HSE06 predicts that a zinc substitutional on lithium in AlLaLi2O4 in I-42m (1 of 8 replaced) has a calculated HOMO-LUMO gap of 0.000 eV.